Computed values

Ca₂CdPBi [#36]
functional: PBEsol
median optical transition energy: 2.899 eV

CuAlSnSe₄ [#74]
functional: r2SCAN
median optical transition energy: 4.156 eV

Al₄CO₄ (aluminum tetraoxycarbide) [#36], uniaxially strained by +0.5% along [100]
functional: HSE06+BSE
median optical transition energy: 8.514 eV

Mg₄SSe₂Te [#5]
functional: GW (G₀W₀@HSE06)
median optical transition energy: 7.615 eV

ordered Cd₀.₇₅Zn₀.₂₅S [#166], under 12 GPa
functional: SCAN+rVV10
median optical transition energy: 5.388 eV

Hf3ZrSe8 [R-3m]
functional: rev-vdW-DF2
median optical transition energy: 2.397 eV

Hg3GeO4 [P1]
functional: HSE06+BSE
median optical transition energy: 4.977 eV

BaCaAl₄O₈ [#6], under biaxial strain of -2.25% in the (100) plane, other dimensions fixed
functional: r2SCAN
median optical transition energy: 12.74 eV
elastic strain energy: 13.45 meV per atom
average in-plane stress (tensile positive): -8.619 GPa

AuCl₃ (gold(III) chloride) [#14], sheared by +4.5% between the [001] and [010] axes
functional: rev-vdW-DF2
median optical transition energy: 3.799 eV
elastic strain energy: 1.927 meV per atom
shearing stress: 0.524 GPa

Sr₃MoO₆ [#12], under 5 GPa
functional: mBEEF
median optical transition energy: 8.129 eV

Zn2Hg2SSe3 [P-421m]
functional: PBEsol
median optical transition energy: 3.271 eV

4H-SnS2 [P63mc]
functional: r2SCAN
median optical transition energy: 5.976 eV